First-principles data

the Ti–O cleavage reaction Ti(OSiH3)2(OH)–OSiH3 + H2O2 in water (titanium silicate cluster model, O–O bond unbroken) (3 additional explicit waters, etchant concentration 1 mol/L, via initial coordination of the entering group to the metal) was studied in r²SCAN-D4/SMD//B3LYP-D4 (remark: this method missed its lab check; in ωB97M-V/SMD it lies below a neighboring minimum, so is no barrier from that side; includes the metal's uptake of water; the metal may hold too few waters; forms with a further bridge, which can be much lower, were left out), where its ΔG(TS4) vs. separated reactants (H transfer, 25 °C) equals -11.8 kJ mol⁻¹.
the aqueous cleavage of the Si-O bond of SiF3-OSiH3 (a cluster model of SiO2) by NH2OH (by its O) (3 further explicit waters, etchant at 1 mol/L, associative path) was studied in PBE0-D3(BJ)/SMD//B3LYP-D4 (remark: this method missed its lab check; in ωB97M-V/SMD it lies below a neighboring minimum, so is no barrier from that side), where its Gibbs energy ΔG of the 2-fold H-transfer transition state TS4 referenced to the separate reactants at 25 °C equals 19.3 kJ mol⁻¹ and its G_rel (TS5, H transfer, 25 °C, zero at separated reactants) equals 18.1 kJ mol⁻¹.
the B(OH)2-OSi(OH)3 + HF reaction in water (B–O cleavage, borosilicate glass cluster model) (1 explicit waters beyond the reactants, c(etchant) = 1 mol/L, associative) was studied in PBE0-D3(BJ)/SMD//B3LYP-D4 (remark: this method missed its lab check; in ωB97M-V/SMD it lies below a neighboring minimum, so is no barrier from that side), where its ΔG(isolated reactants → B–O cleavage TS4) at 25 °C equals 41.3 kJ mol⁻¹.
Within ωB97M-V/C-PCM//B3LYP-D4, the aqueous cleavage of the Si-O bond of SiF3-OSi(OH)F2 (a cluster model of SiO2) by HF with H3O⁺ (3 further explicit waters, etchant at 1 mol/L, its parts already together, associative path) (remark: this method missed its lab check) is found to have a ΔG(isolated reactants → Si–O cleavage TS4) at 25 °C of 49.4 kJ mol⁻¹ and a relative Gibbs energy of the post-reaction complex (25 °C, separated reactants as zero) of 45.7 kJ mol⁻¹.
Si–O bond cleavage in SiF3-OAl(OH)2(H2O) (aluminum silicate cluster model) by HF in aqueous solution (microsolvated by 3 extra waters, 1 mol/L etchant, associative route) was studied in PBE0-D3(BJ)/SMD//B3LYP-D4 (remark: this method missed its lab check; in ωB97M-V/SMD it lies below a neighboring minimum, so is no barrier from that side; includes the metal's uptake of water; the metal may hold too few waters; forms with a further bridge, which can be much lower, were left out), where its ΔG(TS4) vs. separated reactants (H transfer, 25 °C) equals -17.5 kJ mol⁻¹.
Within ωB97M-V/C-PCM//B3LYP-D4, the aqueous cleavage of the Si-O bond of SiF3-OTi(OH)3 (a cluster model of a silicate of Ti) by HF (3 further explicit waters, etchant at 1 mol/L, associative path) (remark: this method missed its lab check; in ωB97M-V/SMD it lies below a neighboring minimum, so is no barrier from that side; includes the metal's uptake of water; the metal may hold too few waters; forms with a further bridge, which can be much lower, were left out) is found to have a ΔG(TS4) vs. separated reactants (H transfer, 25 °C) of 0.2 kJ mol⁻¹.
the Si-O bond-breaking step in wet etching of SiO2 (modeled by the Si(OSiH3)(OH)2-OSiH3 cluster) by liquid water (extra explicit H2O: 4, medium: pure water, mechanism: associative) was studied in PBE0-D3(BJ)/SMD//B3LYP-D4 (remark: this method missed its lab check), where its ΔG(isolated reactants → Si–O cleavage TS4) at 25 °C equals 74.2 kJ mol⁻¹ and its relative Gibbs energy of the post-reaction complex (25 °C, separated reactants as zero) equals 25.6 kJ mol⁻¹.
the Si-Si bond-cleavage reaction of SiH2(NH2)-SiH3 with HF in aqueous medium (Si-rich silicon nitride cluster model) (microsolvated by 3 extra waters, 1 mol/L etchant, associative route) was studied in ωB97M-V/SMD//B3LYP-D4 (remark: this method missed its lab check; in ωB97M-V/SMD it lies below a neighboring minimum, so is no barrier from that side), where its Gibbs energy ΔG of the 2-fold H-transfer transition state TS4 referenced to the separate reactants at 25 °C equals 21.3 kJ mol⁻¹.